Simulation summary

At the rev-vdW-DF2 level, carbonyl sulfide (space group R3m) (at 1.5 gigapascals) shows an effective mass of electrons of 1.42 m0.

According to rev-vdW-DF2, S2Se2Te2W3 (space group P3m1) (at 0.5 gigapascals) has a directional harmonic mean hole mass ⟨1/mh*⟩⁻¹ of 1.064 m0.

At the SevenNet-l3i5 (machine-learned potential) level, TaZnAl2 (space group I4/mmm) shows an atomic volume of 15.6 Å³/atom.

At the r2SCAN meta-GGA level, Au8HfTiZn6 (space group Cmmm) shows a D(E) averaged from about 0.4 eV below to about 0.4 eV above EF of 0.425 states/eV per atom.